First-principles data

When an SnS-type monolayer of SnGeTe2 (Ge and Te above, Sn and Te below) (relaxed from a polar start) is calculated with LDA (remark: not checked against measurements), the metal-ion effective charge averaged over its polar off-centering is 6.9 e.
We ran r2SCAN ΔSCF on HSE06 geometries on a Ga atom (bonded to 3 N at 1.96 to 2.01 Å; 1.9 Å from the defect's centre; 1.6 Å into the Al0.25Ga0.75N from the interface at the Ga face (0001) of GaN) at an N vacancy (charge 0; spin moment 1 μB; 1.0 Å into the Al0.25Ga0.75N from the interface at the Ga face (0001) of GaN) in a stack of Al0.25Ga0.75N/GaN(0001) with the Al0.25Ga0.75N coherently strained to the substrate (remark: atoms' shifts narrowly missed their lab check; one small model of the interface; the alloy is an ordered stand-in; the mean of any spin-split line; includes this model's interface dipole) and found that its Ga 2p core-level shift (CLS) from the mean binding energy inside the GaN in the absence of the defect is -0.13 eV.
We ran LAK with a full core hole on r2SCAN geometries on a hydroxyl's O at interstitial H (charge +1) in In-Ga-Zn oxide (amorphous, 1:3:2 metal atomic ratio) (remark: such values missed their lab check; a learned potential made the glass; some sites include a lasting rearrangement of the glass) and found that its ⟨E_onset⟩ of the O K edge (mean of 35 sites, σ_abs = 0.25 Mb, broadening 1 eV, aligned to exp. ZnO peak) is 533.66 eV, its lowest O K-edge XAS onset energy among 35 sites (at a cross section of 0.25 Mb, broadened by 1 eV, aligned to the experimental ZnO peak) is 532.84 eV, its upper end of the range of oxygen K-edge onsets across 35 sites (defined at 0.25 Mb, 1 eV spectral broadening, energy axis calibrated with the measured ZnO peak) is 534.48 eV, its standard deviation (1σ) of the O K-edge absorption onset over 35 sites is 0.43 eV, its mean O K-edge NEXAFS onset of the 3 sites having 2 Ga as bonded neighbours (threshold of 0.25 Mb, spectra broadened by 1 eV and calibrated to the experimental peak of ZnO) is 534.12 eV and its mean O K-edge onset energy of the 5 sites coordinated by 1 Ga and 1 Zn (at a cross section of 0.25 Mb, 1 eV broadening, aligned to the experimental ZnO peak) is 533.81 eV.
We ran r2SCAN on an ordered alloy with osmium at a site fraction x = 1/16 on the molybdenum sublattice of Mo in #229 (charge-neutral Mo15Os cell with Pm-3m symmetry) (remark: good to about 1 Å³) and found that its ΔV per Os atom vs. the undoped host is -1.7 Å3.
We ran r2SCAN on an O atom (bonded to 4 In; 3.41 Å from the defect) at an O vacancy (charge +2; the missing O was bonded to 4 In; nearest metals In at 2.1 Å, In at 2.2 Å, In at 2.5 Å, In at 2.7 Å and In at 3.0 Å) in In-Ga-Zn oxide (amorphous, 10:1:1 metal atomic ratio) (remark: not checked against measurements; a learned potential made the glass; includes a lasting rearrangement of the glass; without the cell's charged background, about 0.2 eV higher per unit of positive charge; with the core hole its sign may differ) and found that its O 1s XPS binding energy shift (initial-state approximation) referenced to the mean of all O sites in the defect-free film is -0.38 eV and its O 1s binding energy shift in the initial-state approximation, relative to the same atom without the defect is -0.41 eV.
When the etch step (*O)SiF(CH3)2 + HF(g) + H2O(g) → *OH + H2O(g) + SiF2(CH3)2(g) (HF breaking the last Si-O back bond, with H2O as the proton's relay) on OH-terminated SiO2(101) (α-cristobalite, single silanols, 4.9 OH nm⁻²) (in-plane cell area of 1.63 nm²) is calculated with transition-state theory on RPBE//r2SCAN+rVV10 (remark: r2SCAN+rVV10 missed its lab check on barriers), the log10 of the rate constant in s⁻¹ for passage from the adsorbed state through the TS at 25 °C is -7.6, the log10 of the rate constant in s⁻¹ for passage from the adsorbed state through the TS at 250 °C is 0.8 and the log10 of the rate constant in s⁻¹ for passage from the adsorbed state through the TS at 600 °C is 5.2.
We ran optB88-vdW//rev-vdW-DF2 on ZrF(ads) → Zr(ads) + F(ads) on Si-terminated ZrSi2(021) in the c < a < b axis setting (remark: this method puts whole depositions too far uphill) and found that its ΔEr (each adsorbed species calculated separately) is 0.91 eV.
We ran PW6B95-D3(BJ)//ωB97X-D3(BJ) on the gas-phase protolysis Zr(OH)3Cl + H2O → Zr(OH)4 + HCl (remark: the same calculation in ωB97M-V missed its lab check on activation energies; the saddle lies below the separated products) and found that its singlet TS enthalpy relative to isolated reactants (T = 298 K) is 23.8 kJ mol⁻¹.
When a perovskite CaTiO3/CaHfO3 (111) superlattice (alternating 1 and 1 cation layers, zero stress, space group P21/c, pseudocubic axes with a ≤ b ≤ c) is calculated with LDA (remark: the same calculation in r2SCAN+rVV10 missed its lab check), the soft TO mode frequency for E ∥ a is 151 cm^-1, the polar soft-mode frequency ωSM along b is 188 cm^-1, the wavenumber of the soft transverse optical phonon polarised along c is 188 cm^-1, the soft-mode share of the a-axis lattice permittivity is 0.31, the ratio of the soft-mode dielectric strength to the ionic permittivity along b is 0.21 and the fractional soft-mode contribution to ε_ion along c is 0.21.
We ran DD-r2SCAN on a Be dopant on a B site neighboring an O dopant on a N site in BN in #216 (ground-state configuration in each charge state) (remark: not checked against measurements) and found that its minimum principal component of the elastic dipole tensor for q = 0 (positive = expansive) is 4.5 eV, its intermediate principal elastic dipole component, charge 0 (sign convention: positive = expansive) is 6.3 eV and its maximum eigenvalue of the elastic dipole tensor Pij for q = 0 (positive = expansive) is 6.3 eV.
When the reaction HCOOH* → HCO* + OH* on Rh(111) precovered with 2.5 Me-amd per nm² (1.57 nm² cell, Me-amd: N,N'-dimethylacetamidinate) is calculated with RPBE//rev-vdW-DF2 (remark: the barrier may be too high, as the path starts above the reactants' lowest state), the activation barrier relative to the adsorbed reactant is 1.18 eV and the reverse activation barrier from the separately adsorbed products is 0.66 eV.
We ran r2SCAN+rVV10 on the reaction Zr-O + HBr → Zr-Br + H-O of one molecule with one Zr-O bond in ZrO2 in the amorphous state (product, from one representative scissile bond (2.05 Å) with the attacked Zr centre bound to 7 O and the leaving-group O bound to 3 Zr at 98° and 140° to the scissile bond) (remark: a learned potential made the glass; other bonds change too; the molecule falls apart with no barrier; the attacked bond doesn't fully break) and found that its atoms-in-molecules (AIM) charge on the Zr undergoing attack is 2.62 e, its q_Bader(leaving O) is -1.36 e, its Bader charge on the Br atom of the molecule is -0.63 e and its Bader charge q(H) of the transferred atom is 0.61 e.
We ran r2SCAN+rVV10 on a substrate-free Hf0.5Zr0.5O2 film with a thickness of 8 cation layers, cut parallel to the (101) plane of the polar Pca21 crystal (-3% in-plane biaxial strain, no adsorbates, polar axis along [001], Hf and Zr on alternating planes) (remark: not checked against measurements; it may have no barrier to the lower form; only metastable) and found that its mean cation Bader charge QB in cation layer 7 from the positively polarised surface is 2.64 e and its mean cation Bader charge QB in cation layer 8 from the positively polarised surface is 2.59 e.
When interstitial H near the Si(111)/SiO2 interface (5.2 Å from interface 1 in a-SiO2, bonded to 1 H for q = +1 and to 1 H for q = -1) is calculated with TASK (remark: one site in one model; its rebonding leaves an atom further out short of a bond; the defect moves or rebonds away from this site; the same calculation in HSE06 missed its lab check), the ε(0/-1) − E_VBM, Si is 0.81 eV.
We ran r2SCAN+rVV10 on the reaction O-H* + Al(acac)3 → O-Al(acac)2* + Hacac (first ligand exchange) on hydroxylated α-Al2O3(0001) with 15.3 bridging OH per nm² (simulation cell of area 1.37 nm²) (remark: not checked against measurements) and found that its reaction energy from separated reactants to separated products at the most favorable site found is -0.18 eV.
We ran rev-vdW-DF2 on an ordered monolayer of the carboxylic acid C9H18O2 (R-COOH → RCOO* + H*, R = octyl, H* on a surface anion) on pristine (0001) surface of hexagonal La2O3 (2.99 molecules/nm², 2 per cell) (remark: this kind of calculation missed its lab check; such tilts were far too large; includes a rearrangement of the surface) and found that its average inclination of the tails to the substrate normal is 57.5 °.
We ran r2SCAN with a full core hole on an O atom (neighbours Zn at 1.88 Å (which has 3 O), Ga at 1.94 Å (4 O), Zn at 2.13 Å (5 O), Zn at 2.15 Å (4 O); 2.12 Å from the defect) at an O vacancy (charge +2; the missing O was bonded to 4 Zn; nearest metals Zn at 1.9 Å, Zn at 2.0 Å, Zn at 2.3 Å, Zn at 2.4 Å and Ga at 2.9 Å) in amorphous Ga-Zn-O with Ga:Zn = 1:5 (spectral broadening 1 eV, measured ZnO peak used as the energy calibration standard) (remark: not checked against measurements; a learned potential made the glass) and found that its peak absorption cross section at the oxygen K edge (1st peak out of 2) is 1.05 Mb and its absolute height of the 2nd of 2 peaks in the oxygen K-edge absorption spectrum is 0.54 Mb.
When an O atom (neighbours Ga at 1.84 Å (which has 4 O), Zn at 2.13 Å (4 O), In at 2.24 Å (5 O), In at 2.57 Å (6 O); 2.79 Å from the defect) at an O vacancy holding one H (charge +1; as H on metal; the missing O was bonded to 1 Ga and 3 Zn; nearest metals Zn at 1.8 Å, Zn at 2.0 Å, Zn at 2.3 Å, Ga at 2.9 Å and Zn at 3.4 Å) in In-Ga-Zn oxide (amorphous, 2:1:3 metal atomic ratio) is calculated with LAK on r2SCAN geometries (remark: such values missed their lab check; a learned potential made the glass), the C_Q(¹⁷O) is 4.45 MHz and the asymmetry parameter η of the electric field gradient tensor is 0.73.
We ran rev-vdW-DF2 on the reaction HCOOH* → CHOH* + O* on Ru(0001) precovered with 5.9 CH3 per nm² (1.02 nm² cell) (remark: not checked against measurements; an adsorbed state may be short-lived) and found that its ΔEr (each adsorbed species calculated separately) is -0.16 eV.
When the reaction HBr(g) → HBr(surface, split or whole) on HBr-adsorbed GaAs(110) (surface density 0.7 HBr nm⁻², no preadsorbed species) (cell area 1.35 nm²) is calculated with RPBE//r2SCAN+rVV10 (remark: r2SCAN+rVV10 missed its lab check on metals), the ΔEr averaged over coverage from 0 to this value is -0.82 eV.
We ran PBEsol on a single Cu adatom at a close-packed step of Au(100) (remark: the same calculation in r2SCAN+rVV10 missed its lab check on barriers) and found that its terrace hopping barrier, upper terrace is 0.867 eV, its diffusion barrier for hopping along the lower step edge is 0.594 eV, its step-down diffusion barrier via the hopping mechanism, relative to the upper-edge site is 1.030 eV, its excess energy of the hop-down transition state over the terrace-hop transition state is 0.151 eV, its descent saddle-point energy for the exchange mechanism, relative to the upper-edge adsorption site is 0.523 eV and its ESB for descent by exchange (descent transition state relative to terrace transition state) is -0.356 eV.
When the reaction HF(g) → F(surface) + 1/2 H2(g) on F-adsorbed Ir(100) (θ = 6.8 F/nm², initially adsorbate-free surface) (cell area 1.18 nm²) is calculated with r2SCAN+rVV10 (remark: this method missed its lab check), the ΔEr averaged over coverage from 0 to this value is -0.18 eV.
We ran HSE06 on an In dopant on a Hf site neighboring a Zr dopant on a Hf site in monoclinic HfO2 (charge 0, spin 1/2, about C1 symmetry, nucleus: O with 3 Hf at 2.16 to 2.25 Å and 1 In at 2.21 Å, 2.62 Å from the atom with the most spin) and found that its ¹⁷O principal hyperfine coupling constant (smallest in magnitude) is 2.36 MHz, its intermediate-magnitude principal value of the ¹⁷O hyperfine tensor is 2.74 MHz, its ¹⁷O principal hyperfine coupling constant (largest in magnitude) is -9.33 MHz and its core spin-polarisation contribution to A_iso(¹⁷O) is 3.20 MHz.
We ran rev-vdW-DF2//r2SCAN+rVV10 on the ligand transfer F* + BCl3 → Cl* + BFCl2, which hands Cl to a top Sn atom (originally bonded to 6 F; already with 1 Cl in place of as many F) on (001)-oriented SnF4 surface (cell area 1.65 nm²) (remark: r2SCAN+rVV10 missed its lab check on barriers) and found that its activation energy from the adsorbed state is 0.62 eV, its ETS relative to the separated reactants is 0.41 eV and its transition-state energy relative to the adsorbed products is 0.25 eV.